Mg₃VO₄ (space group P2/c, monoclinic) / DFT-r2SCAN / magnetic moment 0.00 μB per atom
InGeI₃ (space group Pnma, orthorhombic) / r2SCAN+rVV10 / magnetic moment 0.00 μB per atom
LiMn₂N₂ (space group P6₃/mmc, hexagonal) / DFT-r2SCAN / magnetic moment 0.00 μB per atom
Na₂ScInBr₆ (space group C2/m, monoclinic) / r2SCAN+rVV10 / magnetic moment 0.00 μB per atom
CeOF₂ (space group P2₁2₁2₁, orthorhombic) / DFT-r2SCAN / magnetic moment 0.00 μB per atom
Sc₃Ru₃SiAs₂ (space group P6̄2m, hexagonal) / DFT-r2SCAN / magnetic moment 0.00 μB per atom
YIr₃B₂ (space group P6/mmm, hexagonal) / DFT-PBE / magnetic moment 0.00 μB per atom
RbCoO₂ (space group Ima2, orthorhombic) / r2SCAN+rVV10 / magnetic moment 0.00 μB per atom